First-principles data

Q: What does transition-state theory on ωB97M-V//r2SCAN+rVV10 give for the reaction [C8H17S]* + Hf(NMe2)4 → NMe2* + [C8H17S]Hf(NMe2)3 (Hf(NMe2)4 = tetrakis(dimethylamido)hafnium) at a full inhibitor layer of 1-octanethiol (bound by OctSH + OH* → C8H17S* + H2O; 4.2 per nm²), less one molecule per cell, on a-HfO₂ slab with 6.7 surface OH per nm² (1.19 nm² supercell, gas pressure 10 Pa) (remark: not checked against measurements; from a constrained structure, not a true saddle; one patch of a glass that a learned potential made; the products lie above the transition state; the separated products may be too high; with estimated vibrations)?
A: The log10 of the net rate per site in s⁻¹, ignoring competing reactions (150 °C) is -4.8, the log10 of the net rate per site in s⁻¹, ignoring competing reactions (250 °C) is -4.6 and the log10 of the net rate per site in s⁻¹, ignoring competing reactions (350 °C) is -5.1.